Calculations on Sn substituting for Mg in MgAlB4 (space group P6/mmm) (1 in 4) with MS-B86bl yield a near-Fermi-level density of states (DOS, window half-width ≈ 0.4 eV) of 0.106 states/eV per atom. With DFT (r2SCAN), we obtain for a neutral Ba vacancy in Ba2Au3Sn4As (space group P-4m2) (30-atom cell, from the pure elements) (remark: doubtful) an E$_f$ of 3.71 eV. With BEEF-vdW, we obtain for Pt$_2$CoRh (space group No. 166) a calculated band gap E$_g$ of 0.00 eV. Calculations on AgMgCl$_3$ (space group No. 162) with hybrid DFT (HSE06) yield a calculated band gap E$_g$ of 4.66 eV. With DFT (r2SCAN), we obtain for Pb4SnSSe4 (space group I4/m) a calculated minimum direct band gap of 0.407 eV. With DFT (r2SCAN), we obtain for a two-dimensional crystal of MoTaS$_2$Se$_2$ an a-axis length of 11.59 Å, a lattice parameter b of 20.05 Å and an out-of-plane distance between the outermost atoms of 3.204 Å. Calculations on tin incorporated on the bismuth sublattice (SnBi) in BiY$_2$O$_2$ (space group No. 139) (site fraction 1/5) with DFT (r2SCAN) yield a near-Fermi-level density of states (DOS, window half-width ≈ 0.4 eV) of 0.147 states/eV per atom. With DFT (LDA), we obtain for the (110) face of NiIr$_4$W$_5$ (space group No. 123) (7.7 Å thick film) (remark: doubtful: it includes the strain energy of another functional's geometry) a surface energy σ of 3.77 J/m^2. Calculations on MnP-type palladium monosilicide with DFT (LDA) yield a near-Fermi-level density of states (DOS, window half-width ≈ 0.4 eV) of 0.282 states/eV per atom. With hybrid DFT (HSE06), we obtain for Ca2Pd6Sn (space group P-3) a near-Fermi-level density of states (DOS, window half-width ≈ 0.4 eV) of 0.260 states/eV per atom. Calculations on the neutral manganese self-interstitial ($\mathrm{Mn_{i}}$) in Ba$_2$PoMnO$_6$ (space group No. 225) (cell size N$_{atoms}$ = 40) with TPSS (remark: not the ground state; doubtful) yield a total spin moment m$_s$ of the cell of 13 μ_B and a maximum spin magnetic moment on a single atom of 3.473 μ_B. With r2SCAN+D3(BJ), we obtain for a two-dimensional crystal of ZrHfS$_2$Se$_2$ (space group No. 8) (3 ML) (remark: doubtful) a conduction band minimum below the vacuum level of 5.12 eV.